DFT results

We ran HSE06-D3(BJ)//r²SCAN+rVV10 on the reaction O-Sn(tBu)(NMe2)2* + NH3 → O-Sn(tBu)(NH2)(NMe2)* + HNMe2 (co-reactant's ligand exchange; following O-H* + Sn(tBu)(NMe2)3 → O-Sn(tBu)(NMe2)2* + HNMe2; the grafted Sn is bonded to one O of the surface) on hydroxylated α-cristobalite SiO₂(101) (single silanols, 4.9 OH/nm²) (lateral cell size 1.63 nm²) and found that its slab LUMO energy relative to vacuum after the reaction step (any gaseous product removed) is -1.32 eV.
When the etch step (*Ge)GeH(OH)2 + H2O(g) → *GeH + GeH(OH)3(g) (H2O breaking the last Ge-Ge back bond) on H-terminated Ge(111) (one H per surface Ge atom) (1.25 nm² slab model) is calculated with HSE06-D3(BJ)//r²SCAN+rVV10 (remark: its k-points omit Γ, so the gap may be too wide), the lowest unoccupied energy level of the slab relative to vacuum after the reaction step and removal of any gaseous product is -3.05 eV.
When the etch step (*Si)(*SiH)2Si• + SF6(g) → (*Si)(*SiH)2SiF + SF5(g) (the dangling bond taking F from SF6) on H-terminated Si(110) (one H per surface Si atom) (1.25 nm² slab model) is calculated with HSE06-D3(BJ)//r²SCAN+rVV10 (remark: its k-points omit Γ, so the gap may be too wide), the lowest unoccupied energy level of the slab relative to vacuum after the reaction step and removal of any gaseous product is -3.18 eV.